crystal; case; theory; remark; result
adsorbate-free Al(111) surface; ordered monolayer of the carboxylic acid C19H38O2 (R-COOH → RCOO* + ½ H2, R = octadecyl), 2-molecule cell, 4.15 molecules/nm²; BEEF-vdW on rev-vdW-DF2 geometries; "not checked against measurements; a thicker slab binds a little more weakly"; grafting energy per molecule from the vapour onto the ungrafted surface (favourable when negative) -2.84 eV
unmodified WO₃(001) in the monoclinic phase; ordered monolayer of the phosphonic acid C7H9O3P (R-PO(OH)2 → RPO3H* + H*, R = benzyl, H* on a surface anion), 1-molecule cell, 1.84 molecules/nm²; BEEF-vdW on rev-vdW-DF2 geometries; "not checked against measurements; protons moved, so the layer isn't quite the equation's product"; grafting energy per molecule from the vapour onto the ungrafted surface (favourable when negative) -1.67 eV
bare Ag(111); ordered monolayer of the carboxylic acid C11H5F17O2 (R-COOH → RCOO* + ½ H2, R = 1H,1H,2H,2H-perfluorodecyl), 2.32 molecules per nm², 1 per cell; BEEF-vdW on rev-vdW-DF2 geometries; not checked against measurements; "grafting energy per molecule from the vapour onto the ungrafted surface (favourable when negative) -0.67 eV; work function of the bare surface 4.65 eV"
bare CoSi2(111), ending in a Si-Co-Si trilayer; ordered monolayer of the phosphonic acid C8H19O3P (R-PO(OH)2 → RPO3H* + ½ H2, R = octyl), 2-molecule cell, 3.28 molecules/nm²; r²SCAN+rVV10 on rev-vdW-DF2 geometries; "not checked against measurements; includes a rearrangement of the surface"; grafting energy per molecule from the vapour onto the ungrafted surface (favourable when negative) -2.88 eV
bare GaN(10-10); ordered monolayer of the sulfonic acid C8H18O3S (R-SO3H → RSO3* + H*, R = octyl, H* on a surface anion), 2.43 molecules per nm², 2 per cell; r²SCAN+rVV10 on rev-vdW-DF2 geometries; not checked against measurements; grafting energy per molecule from the vapour onto the ungrafted surface (favourable when negative) -4.64 eV
bare (101̄0)-oriented AlN surface; ordered monolayer of C6H6O (R-OH → RO* + H*, R = phenyl, H* on a surface anion), 2-molecule cell, 2.59 molecules/nm²; optB88-vdW on rev-vdW-DF2 geometries; not checked against measurements; grafting energy per molecule from the vapour onto the ungrafted surface (favourable when negative) -4.08 eV
bare (100)-oriented MgO surface; ordered monolayer of the alcohol C10H5F17O (R-OH → RO* + H*, R = 1H,1H,2H,2H-perfluorodecyl, H* on a surface anion), 1-molecule cell, 2.84 molecules/nm²; optB88-vdW on rev-vdW-DF2 geometries; "not checked against measurements; protons moved, so the layer isn't quite the equation's product"; grafting energy per molecule from the vapour onto the ungrafted surface (favourable when negative) -1.84 eV
bare tetragonal SrTiO3(001), SrO-ended; ordered monolayer of the carboxylic acid C19H38O2 (R-COOH → RCOO* + H*, R = octadecyl, H* on a surface anion), 1-molecule cell, 3.3 molecules/nm²; rev-vdW-DF2; not checked against measurements; "grafting energy per molecule from the vapour onto the ungrafted surface (favourable when negative) -3.69 eV; monolayer formation energy per unit area from the uncoated surface and the gas (negative if favourable) -12.2 eV/nm²"
bare ZrN(100); ordered monolayer of the amine C18H39N (R-NH2 → RNH2*, R = octadecyl), 4.77 molecules per nm², 1 per cell; r²SCAN+rVV10 on rev-vdW-DF2 geometries; not checked against measurements; "grafting energy per molecule from the vapour onto the ungrafted surface (favourable when negative) -2.37 eV; work function of the bare surface 2.29 eV"
unmodified ZrO₂(1̄11) in the monoclinic phase; ordered monolayer of the carboxylic acid C13H23F3O2 (R-COOH → RCOO* + H*, R = 12,12,12-trifluorododecyl, H* on a surface anion), 2-molecule cell, 4.51 molecules/nm²; rev-vdW-DF2; not checked against measurements; "grafting energy per molecule from the vapour onto the ungrafted surface (favourable when negative) -2.64 eV; monolayer formation energy per unit area from the uncoated surface and the gas (negative if favourable) -11.9 eV/nm²"
bare (100)-oriented TiN surface; ordered monolayer of the carboxylic acid C8H8O2 (R-COOH → RCOO* + ½ H2, R = benzyl), 2-molecule cell, 4.48 molecules/nm²; BEEF-vdW on rev-vdW-DF2 geometries; not checked against measurements; "grafting energy per molecule from the vapour onto the ungrafted surface (favourable when negative) -2.28 eV; work function of the bare surface 3.14 eV"
adsorbate-free Ni(111) surface; ordered monolayer of the carboxylic acid C12H24O3 (R-COOH → RCOO* + ½ H2, R = 11-hydroxyundecyl), 1-molecule cell, 4.81 molecules/nm²; r²SCAN+rVV10 on rev-vdW-DF2 geometries; not checked against measurements; "grafting energy per molecule from the vapour onto the ungrafted surface (favourable when negative) -2.13 eV; work function of the bare surface 5.02 eV"